tetragonal LaVO4 (I41/a, tetragonal) by DFT (r2SCAN) → unsigned quadrupole coupling constant (QCC) of V 4.45 MHz, highest V NQR frequency 0.955 MHz, electric field gradient V_zz at O 2.67 ×10²¹ V/m², η of the EFG at O 0.48, unsigned quadrupole coupling constant (QCC) of O 1.65 MHz, highest O NQR frequency 0.476 MHz